Simulation summary

Fe3RuSi4 [P4/mmm] by r²SCAN -> volume per atom 10.8 Å^3/atom
Rb2OsNbO6 [P-6m2] by r²SCAN -> density 6.35 g/cm3, E_coh 5.33 eV atom⁻¹
monoclinic KTcO(AsO₄) [C2/c, No. 15] by HSE -> computed E_g^dir 2.52 eV, density 4.56 g/cm3
cubic Rb₂TlCuF₆ [Fm3̄m, No. 225] by r²SCAN -> density 5.37 g/cm3, E_coh 3.63 eV atom⁻¹
orthorhombic Li₈Fe₃N₆ [Ibam, No. 72] by r²SCAN -> formation energy -0.49 eV atom⁻¹
monoclinic K₂MgCdBr₆ [P2₁/m, No. 11] by r²SCAN -> density 3.90 g/cm3, energy above the lowest-energy combination of other phases 1 meV/atom, E_coh 2.89 eV atom⁻¹
rhombohedral LuAl₃O₆ [R3, No. 146] by r²SCAN -> formation energy -3.36 eV atom⁻¹
cubic ZnMn₂S₄ [Fd3̄m, No. 227] by r²SCAN -> formation energy -0.90 eV atom⁻¹